crystal, space group, system, method, remark, electron affinity χ [eV], observed
PdSeS, Pca21, "(010) surface, 5.9 Å film", r2SCAN, -, 4.55, -
WPSb, "Cmc21, No. 36", "(010) facet, 6.0 Å thin film", r2SCAN+rVV10, -, 4.78, -
tetragonal ZrOS, P4/nmm, "(100) surface, 3.6 Å film", PBEsol0, -, 3.74, -
ZnHgSeTe, R3m, "(11-20) surface, 8.6 Å film", PBEsol, -, 4.13, -
diamond (carbon), -, "(111) facet, 10.3 Å layer with hydrogen surface passivation", PBE0@PBE, -, 0.42, -
2H-aluminum phosphide, -, "(11-20) facet, 3.9 Å thin film", PBE, -, 3.76, -
ordered Cd0.5Zn0.5Te, "R3m, No. 160", "(11-20) facet, 9.0 Å thin film", PBE, -, 3.77, -
HfZrO4, Pmmn, "(100) surface, 5.4 Å film", HSE06@PBE, -, 1.53, -
wurtzite CdTe, P63mc, "(10-10) surface, 15.7 Å film", HSE06@PBE, -, 3.67, CdTe (F-43m): electron affinity 4.4 eV (approximate value)
gallium selenide, -, atomically thin sheet, PBE, -, 3.79, -
ordered Sb2S0.5Se0.5Te2, "C2/m, No. 12", "atomically thin sheet, 1-layer", PBE+D3(BJ), -, 4.19, -
MgLiH3, "R3c, No. 161", "(11-20) facet, 7.4 Å thin film", r2SCAN, -, 2.17, -
ordered Ga0.6Al0.4Sb, -, "thin (11-20)-oriented layer, parent-cubic {110} orientation, thickness of about 9 Å, with replacement of the outermost antimony by bismuth", HSE06@PBE, -, 3.47, -
cubic cadmium selenide, "F-43m, No. 216", "(110) facet, 10.8 Å thin film", PBE0@PBE, -, 3.84, "CdSe (hexagonal, P63mc): electron affinity 4.95 eV"
ordered W0.5Mo0.5SSe, "Pm, No. 6", "atomically thin sheet, 2 layers thick", LDA, doubtful, 3.81, -
boron nitride, "F-43m, No. 216", "(110) facet, 6.4 Å thin film", LAK, -, 3.73, "BN (cubic, F-43m): electron affinity -0.3 eV"
Sn2SSe3, P21/m, "sheet, 2 layers", PBEsol+D3(BJ), -, 5.27, -
Y2O3, R-3c, "(0001) surface, 7.5 Å film", PBEsol, -, 1.39, Y2O3 (Ia-3): electron affinity 1.84 eV
Ga3TeSe2, "Cm, No. 8", "atomically thin sheet, 2 layers thick", PBE+D3(BJ), -, 3.96, -
β-Ge3N4, P63/m, "(0001) surface, 6.2 Å film", PBE, -, 4.93, -
ordered Zr0.5Ti0.5O2, "I-4m2, No. 119", "(100) facet, 5.8 Å thin film", PBEsol, -, 4.18, -
ordered InTe0.5Se0.5, "P63mc, No. 186", "atomically thin sheet, 2 layers thick", rev-vdW-DF2, doubtful, 4.59, -
ordered HfSe0.75S1.25, "Cm, No. 8", "atomically thin sheet, 2 layers thick", LDA, -, 5.45, -
SnPbS2, "R-3m, No. 166", "(10-10) facet, 8.3 Å thin film", LAK, -, 3.83, -